According to MACE-MPA-0 (machine-learned potential), ZrGeO4 in R-3m has an enthalpy of formation of -2.31 eV atom⁻¹.
In the lab, CdGeAs2 (I-42d) shows a formation enthalpy of -64.8 kJ/mol, or -0.168 eV/atom. At the GGA-PBEsol level, CdGeAs2 in Amm2 shows an enthalpy of formation of 0.04 eV atom⁻¹.
At the GGA-PBEsol level, Pt7Al in Fm-3m shows an enthalpy of formation of -0.35 eV atom⁻¹.
At the RPA@r2SCAN level, RhB2 in Pmmn shows an enthalpy of formation of -0.05 eV atom⁻¹.
According to PET-MAD-S 1.6 (machine-learned potential), Hg2Zn3STe4 in R3m has an enthalpy of formation of -0.44 eV atom⁻¹.
According to PET-OMat-S (machine-learned potential), MoW6Al in R-3m has an enthalpy of formation of 0.03 eV atom⁻¹.
According to AM05, ordered Cs0.75Na0.25Se in Immm (remark: doubtful: it includes the strain energy of another functional's geometry) has an enthalpy of formation of -0.88 eV atom⁻¹.
At the MS0 level, Ba2AgIn7 in P-4m2 (remark: doubtful: it includes the strain energy of another functional's geometry) shows an enthalpy of formation of -0.47 eV atom⁻¹.